Calculated properties

Within DFT (r2SCAN), B substitutional for Si at the C11b WSi₂ (211) twin boundary (Si substitutional site, 3.4 Å off the boundary plane, 1 solute/0.85 nm²) (remark: not checked against measurements) is found to have a segregation energy from a substitutional site in bulk WSi2 (negative if bound) of -0.05 eV.